Calculated properties

crystal & system & theory & remark & result \\
\hline
C_i near the interface of nitrided SiO2 with polar-face 4H-SiC & 0.6 Å into the amorphous SiO2 from interface 2, the C face, (000-1), of 4H-SiC against nitrided SiO2, bonded to 1 C + 3 Si at charge +2, bonded to 1 C + 2 Si at charge -4 & HSE06 & one site in one model & net spin moment (charge state 0) 0.00 μB; length of the C atom's shortest bond, to O (charge state 0) 1.220 Å; intrinsic atomic orbital (IAO) charge of the C atom (charge state 0) 0.05 e \\
interstitial-type O defect near the boundary of non-crystalline HfO2 on non-crystalline SiO2 & distance to interface 1 = 5.3 Å, in a-HfO2, CN(O) = 2 at q = +2, CN(Hf) = 3 at q = -2 & HSE06 & one site in one model & net spin moment (charge state +2) 0.00 μB; length of the O atom's shortest bond, to O (charge state +2) 1.388 Å; intrinsic atomic orbital (IAO) charge of the O atom (charge state +2) 0.00 e \\